At the PET-MAD-S 1.6 (machine-learned potential) level, VMoP2 (P-3m1) shows an arithmetic mean of the Voigt and Reuss shear moduli of 144.8 GPa, a modulus of elasticity (Hill average) of 345.4 GPa, a maximum zone-centre vibrational frequency of the computational cell of 444.0 cm^-1, a ΔE vs. P63/mmc order of 26.94 meV atom⁻¹, a Poisson's ratio (Voigt–Reuss–Hill average) of 0.193 and a longitudinal wave velocity of the polycrystalline aggregate of 7.789 km/s.
At the DFT-r2SCAN level, UNi5Al2 (I4/mmm) (remark: doubtful) shows a formation enthalpy of -0.41 eV atom⁻¹.